According to PBEsol ΔSCF on r2SCAN+rVV10 geometries, a surface Hf atom (bonded to 6 O and H; 1.6 Å below the adsorbate-free surface's top heavy atom) beside the adsorbed product of the step O-SiH2(NHtBu)* + H2O → O-SiH2(OH)* + tBuNH2 (earlier: SiH2(NHtBu)2 binds at O-H and loses NHtBu as tBuNH2) on hydroxylated monoclinic HfO2(-111), with 2.3 terminal OH and 2.3 bridging OH per nm² (coverage 0.76 per nm²) (remark: its lab check passed, but had no case like this; the product may have lower forms; less sure for a transition metal in a compound) has a hafnium 4f7/2 core-electron binding energy shift (ΔCEBE) from the same level in the substrate of 0.01 eV.